Formula  Space group  System  Method  Cell volume per atom [Å^3/atom]
SnPtS4  #156  (1+1) SL  PET-MAD-S 1.6+D3(BJ) (machine-learned potential)  20.7